Sc$_2$SnTe (space group P4/nmm) by r²SCAN → formation energy -0.96 eV/atom
Ag2ZnSiTe4 (space group I-4) by r²SCAN → formation energy -0.23 eV/atom
Ta$_4$Ni$_{20}$Po$_3$TeSe$_4$ (space group Amm2) by r2SCAN+rVV10 → formation energy -0.27 eV/atom
Ti$_{26}$Pd$_{27}$Sn$_{25}$ (space group R3) by r²SCAN → formation energy -0.60 eV/atom